DFT results

Within r2SCAN meta-GGA, Sr2ScNbO6 [P4/mmm] (remark: doubtful) is found to have a mean electron mass of 0.44 electron masses.